First-principles data

Q: What does HSE06@PBE give for Ga2InP3 (#156) (-2% uniaxial strain along [0001])?
A: The calculated bandgap energy is 1.80 eV.

Q: What does PW91 give for a two-dimensional (2D) nanosheet of ScGe2SbS5 (+1.5% biaxial strain in its plane)?
A: The calculated bandgap energy is 0.88 eV.

Q: What does PBE0@PBE give for SnHfO4 (#115)?
A: The calculated bandgap energy is 4.09 eV.

Task: estimate the DFT-LDA result for ordered CrSe0.5Te0.5 (#99).
Answer: calculated bandgap energy 0.00 eV